Calculated properties

According to r2SCAN meta-GGA, orthorhombic La$_{2}$Si$_{3}$ in Cmcm has an average volume per atom of 23.3 A^3/atom.